r2SCAN+rVV10 run on Y5C3 (space group R-3m) finished: width of the spectral range with hyperbolic behavior = 0.00 eV, C* = 6, L* value = 68, a* (+ red, − green) = -3, CIELAB yellow-blue coordinate b* = 5, smallest principal plasma frequency ħω_p = 0.88 eV